[r²SCAN] MgAlO(PO4) [P21/c], temp. 300 K: frequency at which the normalised accumulated lattice thermal conductivity for 100 nm crystallites reaches 50% = 93 cm-1, frequency at which the normalised accumulated lattice thermal conductivity for 100 nm crystallites reaches 90% = 253 cm-1